Calculated properties

| compound | space group | method | Ir-site V$_{zz}$ [×10²¹ V/m²] | η of the EFG at Ir | absolute value of eQV_zz/h at the iridium nucleus [MHz] | Ir NQR frequency ν$_{NQR}$ (highest line) [MHz] |
|---|---|---|---|---|---|---|
| CaGeIrO$_6$ | P$\bar{3}$1c, #163 | r²SCAN | 5.75 | 0.17 | 114 | 57.0 |